Rb2ScPuTe4 (No. 10)
functional: r²SCAN+rVV10
density of states effective mass for electrons: 12 m_e
effective density of states in the conduction band at 300 K: 1.1e+21 per cm³
spacing of the two lowest conduction bands in the spin channel of the CBM: 0.00 eV
effective hole mass: 0.70 m_e
m*_DOS,h: 0.95 m_e
effective DOS N_v (T = 300 K): 2.3e+19 per cm³

RbNa2Sn2Br7 (Imm2)
functional: r²SCAN+rVV10
density of states effective mass for electrons: 0.77 m_e
effective density of states in the conduction band at 300 K: 1.7e+19 per cm³
gap to the next-higher conduction band: 0.05 eV
effective hole mass: 0.20 m_e
m*_DOS,h: 0.61 m_e
effective DOS N_v (T = 300 K): 1.2e+19 per cm³

WSeS (P-6m2)
functional: r²SCAN+rVV10
density of states effective mass for electrons: 1.5 m_e
effective density of states in the conduction band at 300 K: 4.7e+19 per cm³
gap to the next-higher conduction band: 0.98 eV
effective hole mass: 0.74 m_e
m*_DOS,h: 0.75 m_e
effective DOS N_v (T = 300 K): 1.6e+19 per cm³

MnPa2MoO8 (No. 119)
functional: r²SCAN+U
density of states effective mass for electrons: 6.3 m_e
effective density of states in the conduction band at 300 K: 4e+20 per cm³
spacing of the two lowest conduction bands in the spin channel of the CBM: 0.20 eV
separation between the spin-up and spin-down conduction band minima: 0.06 eV
effective hole mass: 1.4 m_e
m*_DOS,h: 1.2 m_e